Computed values

PBE0@PBE run on AuCsC2N2 [R-3, no. 148] finished: calculated electronic band gap = 5.5 eV